C7GeSiSn in Cm, no. 8 by rMS-RPBEl (remark: doubtful: it includes the strain energy of another functional's geometry) → energy of mixing from SnGeSi8 and SnGeC8 in the Cm structure -111.9 meV/atom